DFT results

| crystal | symmetry | system | functional | remark | result | measured |
|---|---|---|---|---|---|---|
| V2TaC2 | C2/c | on the lattice of Zr2TaC2 | r2SCAN+D3(BJ)-ATM | - | mean density of states in a window of roughly ±0.2 eV centred on EF 0.476 states/eV per atom; spin polarization ratio near the Fermi energy -11.37 %; maximum local spin moment 1.439 μ_B | - |
| LiCu3 | Pm-3m | - | optB86b-vdW | doubtful: the k-mesh, or the interpolation on it, may be too coarse | mean density of states in a window of roughly ±0.2 eV centred on EF 0.351 states/eV per atom; average electron speed at the Fermi level 7.655 10⁵ m/s | - |
| Ir2HgGa | P4/mmm, no. 123 | - | GGA-PBEsol | doubtful: two programs disagree under PBEsol | index of refraction at 589 nm 2.695; imaginary refractive index (193 nm) 2.040 | - |
| YIrP | P-6m2, no. 187 | - | PET-OMat-S (machine-learned potential) | - | minimum optical phonon frequency ω_min at the Γ point (imaginary modes negative) 103.2 cm^-1 | - |
| TiNbRu3Al3 | Pmm2, no. 25 | - | OFR2 | - | average volume per atom 14.6 Å^3/atom | - |
| Ti5IrGa2 | I4/mmm, no. 139 | - | GGA-PBEsol | - | stiffness matrix element C33 185.5 GPa; stiffness matrix element C44 93.09 GPa; Poisson's ratio from the Hill-averaged bulk and shear moduli 0.304; polycrystalline longitudinal sound velocity 5.584 km s⁻¹; polycrystalline transverse sound velocity 2.961 km s⁻¹; elastic Debye temperature θD 398.3 K | - |
| HfPd2In | P4/mmm | +1.5% uniaxial strain along [100] | HSEsol | - | average volume per atom 17.7 Å^3/atom | - |
| Mn5FeCo4 | P4/mmm, no. 123 | - | SOGGA | - | ΔEf 0.04 eV atom⁻¹ | - |
| Ga7As4Sb3 | R3, no. 146 | - | SevenNet-l3i5 (machine-learned potential) | - | stiffness matrix element C44 21.82 GPa; Poisson's ratio from the Hill-averaged bulk and shear moduli 0.288; empirically estimated Vickers hardness 3.649 GPa; polycrystalline longitudinal sound velocity 3.940 km s⁻¹; polycrystalline transverse sound velocity 2.149 km s⁻¹; elastic Debye temperature θD 240.4 K | - |
| DyOF | R-3m | - | HISS | - | total magnetic moment per atom 1.67 μB per atom | - |
| MgTe | P63/mmc, no. 194 | at a pressure of 4 GPa | HSE | - | computed energy band gap 1.36 eV | MgTe (phase not stated) at ambient pressure: band gap 3.49 eV |
| ZnGeO3 | P21/m, no. 11 | - | HSE06+D3 | - | computed energy band gap 3.64 eV | - |
| β-SnS | Cmcm, no. 63 | +1.6% axial strain in the [010] direction | rev-vdW-DF2 | - | absorption edge at α = 10 μm⁻¹ 1.338 eV; reflectivity at 589 nm 53.86 %; index of refraction at 589 nm 5.238; imaginary refractive index (589 nm) 2.550; index of refraction at 193 nm 0.950; imaginary refractive index (193 nm) 1.955 | unstrained SnS (orthorhombic): refractive index 3.6 (single crystal, infrared, extrapolated to zero wavelength, excluding lattice and free-carrier parts, infrared reflection) |
| chalcopyrite AgInS2 | I-42d, no. 122 | ε = -1.5% along [110], all other strain components zero | r²SCAN | - | hole conductivity effective mass (directional harmonic mean) 0.357 m_e; strain-induced change in total energy 1.584 meV per atom; applied uniaxial stress (σ > 0 for tension) -1.305 GPa | - |
| Ca2SrUO6 | R-3, no. 148 | - | DD-r2SCANH | - | computed energy band gap 5.37 eV | - |
| HfTa2TiO8 | P2/m, no. 10 | - | LDA | - | total magnetic moment per atom 0.10 μB per atom | - |